DFT results

We ran r²SCAN+rVV10 on LiV6Se8 [#1] and found that its E_f is -0.94 eV/atom.

We ran DFT-r2SCAN on V2Rh5Ge [#55] and found that its E_f is -0.49 eV/atom.

When TaMo2B2 [#65] is calculated with DFT-r2SCAN, the E_f is -0.57 eV/atom.

When V12CuB36 [#10] (no spin) is calculated with DFT-r2SCAN, the E_f is -0.48 eV/atom.